First-principles data

r2SCAN+rVV10 run on a free-standing (100) film of 6 cation layers cut from polar orthorhombic (Pca21) HfO2, polar axis c, with 2 H2O taken up on each face per 25 Å² cell (remark: not checked against measurements) finished: mean bond length of O bound to 2 cations (at the surface) = 2.01 Å, mean Bader charge of O bound to 2 cations (at the surface) = -1.27 e, mean bond length of O bound to 3 cations (at the surface) = 2.12 Å, mean Bader charge of O bound to 3 cations (at the surface) = -1.33 e, mean bond length of OH bound to 2 cations (at the surface) = 2.19 Å, mean Bader charge of OH bound to 2 cations (at the surface) = -0.70 e
r2SCAN+rVV10 run on antipolar o-Hf0.5Zr0.5O2 (010) film (Pbca, freestanding, 2 cation layers thick), Miller indices referred to a 10.0 × 5.2 × 5.1 Å cell, alternating Hf and Zr planes, clean surface (remark: not checked against measurements; the film left that phase as it relaxed, and what it became depends on the search) finished: mean bond length of O bound to 2 cations (at the face with the lower vacuum level) = 1.95 Å, mean Bader charge of O bound to 2 cations (at the face with the lower vacuum level) = -1.21 e, mean bond length of O bound to 4 cations (at the face with the lower vacuum level) = 2.19 Å, mean Bader charge of O bound to 4 cations (at the face with the lower vacuum level) = -1.36 e
r2SCAN+rVV10 run on substrate-free ZrO2 film 3 cation layers thick, cut parallel to the (011) plane of the non-polar Pbcn crystal, Miller indices referred to a 5.0 × 5.6 × 5.2 Å cell, clean surface (remark: not checked against measurements; the Pbcn crystal isn't quite a minimum; the film left that phase as it relaxed, and what it became depends on the search) finished: mean bond length of O bound to 2 cations (at the surface) = 1.97 Å, mean Bader charge of O bound to 2 cations (at the surface) = -1.25 e, mean bond length of O bound to 3 cations (at the surface) = 2.11 Å, mean Bader charge of O bound to 3 cations (at the surface) = -1.32 e